gas-phase DI channel e⁻ + MoHCl → 2e⁻ + MoCl⁺ + H
functional: r2SCAN-D4//ωB97X-D3(BJ)
remark: not checked against measurements
0 K thermochemical threshold energy: 10.75 eV

the gas-phase dissociative electron attachment e⁻ + Mo(CNMe) → Mo⁻ + CNMe, CNMe: methyl isocyanide
functional: r2SCAN-D4//ωB97X-D3(BJ)
remark: not checked against measurements; a ground state's spin is unsure
0 K thermochemical threshold energy: 0.57 eV

gas-phase dissociative electron attachment e⁻ + WEtF5 → WEtF4 + F⁻
functional: r2SCAN-D4//ωB97X-D3(BJ)
remark: not checked against measurements
0 K thermochemical threshold energy: 1.32 eV

gas-phase dissociative ionization e⁻ + GeH2Et2 → GeH2Et⁺ + C2H5 + 2 e⁻
functional: PBE0-D3(BJ)//ωB97X-D3(BJ)
remark: not checked against measurements
0 K thermochemical threshold energy: 10.26 eV